tetragonal SrNbNO2 (space group No. 99)
functional: vdW-DF
energy relative to the Ima2 structure: 20.80 meV/atom